surface step MoO2(C2H5)I* + H* → MoO2I* + C2H6* on the (110) face of molybdenum
functional: r2SCAN+rVV10//rev-vdW-DF2
remark: this method puts whole depositions too far uphill; a bond is so stretched that an adsorbate may be little more than its pieces
reaction energy at infinite separation of the adsorbed species: 0.40 eV

bare ruthenium(0001), reaction HfCp2Cl2 → Hf(C5H5)2Cl* + Cl* (HfCp2Cl2 = dichlorobis(cyclopentadienyl)hafnium) at a full inhibitor layer of (dimethylamino)trimethylsilane (bound by SiMe3(NMe2) → SiC5H14N* + ½ H2; 1.9 per nm²), less one molecule per cell,, supercell area of 1.57 nm²
functional: r2SCAN+rVV10
remark: not checked against measurements
energy change of reaction from isolated reactants to adsorbed products: -1.92 eV